CdInGaTe4 (I-4); r²SCAN; volume 35.0 Å³ per atom
Na2SnCl4 (Imma); r²SCAN; shear modulus 5 GPa; Young's modulus 14 GPa
CrAt3 (P-31c); r²SCAN+rVV10; largest atomic moment 3.23 μB; magnetisation 0.24 T; lead of parallel spins over the best other order 4 meV per magnetic atom
AcAsTe (Pnma); r²SCAN; calculated band gap 0.26 eV
SrMgO2 (P63/mmc); PBE; density 4.53 g/cm³; energy above competing phases 203 meV/atom; cohesive energy 4.84 eV/atom
Tl2MnCrCl6 (P21/c); r²SCAN+U; formation energy -1.37 eV per atom
Th2UTe6 (Immm); PBE; largest atomic moment 2.67 μB; magnetisation 0.00 T; size of the spin polarisation at Fermi level 0.0 %; lead of parallel spins over the best other order 0.0 meV per magnetic atom
SrCa2MoO6 (P-1); r²SCANh; magnetic moment 0.00 μB per atom
CsGdSe2 (R-3m); r²SCAN+rVV10; formation energy -2.01 eV per atom
ordered Cs2BeTe0.5S1.5 (Pmc21); HSEsol; formation energy -1.18 eV per atom
CsNiCl3 (P63/mmc); r²SCAN+U; largest atomic moment 1.68 μB; magnetisation 0.00 T; lead of parallel spins over the best other order -3 meV per magnetic atom; vs measured: ordered moment 1 μB (hexagonal, for Ni, 1.6 K)
PaF5 (P4/n); r²SCAN+rVV10; formation energy -4.01 eV per atom
K2CuScF6 (Fm-3m); r²SCAN; formation energy -3.14 eV per atom
Hg2O (C2/c); r²SCAN+rVV10; volume 19.3 Å³ per atom
MnBr2 (I-42d); r²SCAN+U+rVV10; largest atomic moment 4.41 μB; magnetisation 0.00 T; lead of parallel spins over the best other order -40 meV per magnetic atom; vs measured: MnBr2 (trigonal, P-3m1): ordered moment 5 μB (for Mn, 1.35 K)
La2MnCrO6 (P21/c); r²SCAN; volume 11.9 Å³ per atom
TiBeBN (P-3m1); r²SCAN; shear modulus 216 GPa; Young's modulus 502 GPa
LiMn2Fe4S8 (P-42m); r²SCAN; volume 20.4 Å³ per atom
Tl2Al4Te9 (C2/m); HSE06; calculated least direct gap 1.60 eV
PmLuO3 (Cm); HSE06 (remark: 4f levels left out); calculated band gap 5.19 eV
BaSrCrWO6 (F-43m); r²SCAN; density 7.45 g/cm³; cohesive energy 6.02 eV/atom; states at Fermi level 0.17 per eV per atom
ZrFe2P2 (Pnma); r²SCAN; magnetic moment 0.00 μB per atom
α-GaGeTe; rev-vdW-DF2; magnetic moment 0.00 μB per atom
RbK3Pt2C4 (P63mc); r²SCAN; shear modulus 18 GPa; Young's modulus 47 GPa
LaCrTeO6 (P-31c); r²SCAN; magnetic moment 0.00 μB per atom
ordered W0.5Mo0.5O3 (P3); r²SCAN; calculated least direct gap 2.47 eV
CuI2 (C2/m); r²SCAN+D4; magnetic moment 0.00 μB per atom
Ho2(BF4)3F3 (Pc); HSE06 (remark: 4f moments left out); magnetic moment 0.00 μB per atom
Mn2FeBe3 (P-3m1); r²SCAN; formation energy -0.13 eV per atom
Tl5Tm2Bi3Te10 (C2/m); DD-RSH-CAM (remark: 4f levels left out); calculated excess of the least direct gap over the band gap by DD-RSH-CAM 0.02 eV
La2Pd2Sn (P4/mbm); PBE; magnetic moment 0.00 μB per atom
YSb3F12 (R3m); r²SCAN+D3; magnetic moment 0.00 μB per atom